{"compound": "diamond-cubic Ge", "space_group": "Fd-3m", "system": "vacancy of Ge next to interstitial H, at the measured lattice, charge 0, spin 1/2, about Cs symmetry, nucleus: Ge with 4 Ge at 2.45 to 2.47 Å, 4.17 Å from the atom with the most spin, mean of 2 alike", "method": "HSE06", "remark": "probably depends on the cell's size; sensitive to the k-mesh; rough, as it's sensitive to the k-mesh; the isotropic part lacks core polarization", "germanium-73 hyperfine tensor eigenvalue closest to zero [MHz]": -4.25, "germanium-73 hyperfine tensor eigenvalue with the middle absolute value [MHz]": -4.52, "principal component of A(⁷³Ge) with the largest absolute value [MHz]": -11.9}